Calculated properties

With DFT-PBEsol, we obtain for the (100) face of Au2EuGe2 (space group I4/mmm) (8.8 Å film) a spin polarisation near the Fermi level of 66.35 % and a largest spin moment on one atom of 6.852 μB.
With DFT-HSE06, we obtain for Cd3LiO4Rb (space group Cm) a calculated widest gap near the Fermi level of 2.106 eV and a calculated gap between filled and empty levels of 2.106 eV.
With DFT-HSE06, we obtain for Ta_Os in Li2NbO6Os (space group R-3) (1 in 4) (remark: not the ground state) a net spin moment of the cell of 9 μB and a largest spin moment on one atom of 1.416 μB.
Calculations on neutral As_Ga (site 3 of 3) in Al4As5Ga3P2 (space group R3m) (56-atom cell, from the pure elements) with MACE-MPA-0 (machine-learned potential) yield a defect formation energy of 1.58 eV.
With MACE-MPA-0 (machine-learned potential), we obtain for Ag2Cu3IrNi (space group Cm) a volume of 13.9 Å³/atom.
Calculations on neutral Tl_i in AgF6Na2Tl (space group R3) (30-atom cell, from the pure elements) with AM05 (remark: doubtful: it includes the strain energy of another functional's geometry) yield a defect formation energy of 0.32 eV.
Calculations on the (101) face of CoCr2 (space group I4/mmm) (9.4 Å film) with HSE12 (remark: doubtful: it includes the strain energy of another functional's geometry) yield a surface energy of 3.75 J/m2.
With optB86b-vdW, we obtain for neutral Vac_Ti (site 4 of 4) in Al2C3Ti4W (space group R3m) (40-atom cell) a density of states within about 0.4 eV of the Fermi level of 0.403 states/eV per atom.
Calculations on KMnCl3 (space group P4/mbm) with DFT-HSE06 (remark: not the ground state) yield a volume of 25.3 Å³/atom.
Calculations on W substituting for Sr in tetragonal SrTiO3 (space group I4/mcm) (1 in 8) with r2SCAN+rVV10 yield a net spin moment of the cell of 3.986 μB.
Calculations on neutral Vac_Ag (site 2 of 2) in AgH2O5S (space group P-1) (36-atom cell) with r2SCAN+D3(BJ)-ATM yield a net spin moment of the cell of 1 μB and a largest spin moment on one atom of 0.461 μB.
Calculations on neutral Vac_H in AsHSr (space group R3m) (48-atom cell, from the pure elements) with r2SCAN+D3(BJ)-ATM yield a defect formation energy of 0.74 eV.
With DFT-HSE06, we obtain for the (101) face of La2O5Te2Zr2 (space group I4/mmm) (12.2 Å film) an ionization energy of 3.56 eV.
With DFT-r2SCAN, we obtain for AsBi2Hf4P (space group P-3m1) a density of states within about 0.4 eV of the Fermi level of 0.277 states/eV per atom.
Calculations on Co_Pd in PdSe2 (space group Pa-3) (25% Co) with rev-vdW-DF2 yield a lattice constant a of 6.111 Å, a mean distance from the doped site to its 6 nearest neighbours of 2.407 Å and a change in volume per atom of -5.479 %.
With DFT-HSE06, we obtain for Al12Cu3Nb8Ni (space group R-3m) (remark: doubtful: it includes the strain energy of another functional's geometry) an energy of mixing from Nb2CuAl3 and Nb2NiAl3 in the R-3m structure of 0.141 meV/atom.